Calculated properties

With ωB97X-D3(BJ), we obtain for the product-complex minimum on the gas-phase potential energy surface for the protolysis SiH₃N(CH₃)₂ + HCOOH → SiH₃OCHO + HN(CH₃)₂ (spin-zero state) a r(H–N) for the bond made in the reaction of 1.02 Å and a MBO of the H–N bond that forms in the reaction of 0.95.
Calculations on phosphorus-doped SiGe (F-43m) with a dopant concentration of 7.3×10²⁰ atoms/cm³ (3.12% of the silicon replaced) (long-range-ordered alloy, regularly spaced neutral dopants, constrained to the pristine r2SCAN cell, no SO coupling) with TASK on r2SCAN geometries (remark: not checked against measurements) yield a position of the L conduction-band minimum relative to E_c before doping of 0.541 eV and a doping-induced shift of the L valley relative to the conduction band edge of -0.021 eV.
Calculations on an ordered monolayer of the phosphonic acid C12H11O3P (R-PO(OH)2 → RPO3H* + ½ H2, R = biphenyl-4-yl) on adsorbate-free Ru(0001) surface (coverage 3.97 molecules nm⁻², 2 per surface cell) with BEEF-vdW on rev-vdW-DF2 geometries (remark: not checked against measurements) yield a grafting energy per molecule from the vapour onto the ungrafted surface (favourable when negative) of -2.01 eV and a work function Φ of the uncoated substrate of 5.24 eV.
With HSE06-D3(BJ)//r2SCAN+rVV10, we obtain for Ge2H6 adsorbed on amorphous SiO₂ surface with an OH density of 4.1 nm⁻² (1.45 nm² surface unit cell) (remark: not checked against measurements; one patch of a glass that a learned potential made; the slab has a lower form) an energy change on adsorption of the intact molecule (negative if bound) of -0.71 eV.